Simulation summary

Within r2SCAN+rVV10, monoclinic Ta2WNb2MoC3N3 in Cm (remark: doubtful: it includes the strain energy of another functional's geometry) is found to have an energy of mixing from Ta2WNb3C3N3 and Ta2WMo3C3N3 in the P31m structure of -15.25 meV/atom.